Q: What does transition-state theory on rev-vdW-DF2//r²SCAN+rVV10 give for the reaction [C4H11O3P]* + Ru(dmbd)(CO)3 → [C4H11O3P]Ru(dmbd)(CO)2* + CO (Ru(dmbd)(CO)3 = tricarbonyl(2,3-dimethylbutadiene)ruthenium) at a full inhibitor layer of butylphosphonic acid (bound by BuPO3H2 → PC4H10O3* + ½ H2; 5.7 per nm²), less one molecule per cell, on clean (0001) surface of ruthenium (1.57 nm² cell, gas at 10 Pa) (remark: not checked against measurements; a higher saddle may lie on the way; a spectator ligand has slipped on or left its metal; the reference layer relaxed to a lower form; with estimated vibrations)?
A: The Arrhenius activation energy of the reaction from the adsorbed state at 250 °C is 3.05 eV, the log10[k(250 °C)/s⁻¹] for the adsorbed precursor state reacting is -17.6, the log10 of the reverse rate constant in s⁻¹ at 250 °C is 11.0 and the decadic logarithm of the reaction probability per incident molecule at 250 °C is -33.7.

Task: estimate the LAK on r²SCAN geometries result for Si:Al (Fd-3m, [Al] = 7.7×10²⁰ cm⁻³, 1.56% of Si sites) (periodic array of neutral dopants, at the undoped r2SCAN lattice, no spin-orbit coupling) (remark: the same calculation in HSE06 missed its lab check).
Answer: optical m* (undoped host, RBA, same hole density p) 0.380 m_e and unscreened Drude plasma frequency of the pure host with equivalent rigid-band hole doping 1.68 eV